Computed values

According to PBE, the (311) surface of V (Im-3m) (4.1 Å film) has a mean distance to the nearest neighbour of 2.244 Å, a distance between the film's outermost nuclei of 3.092 Å and a shortest distance between two atoms of 2.206 Å.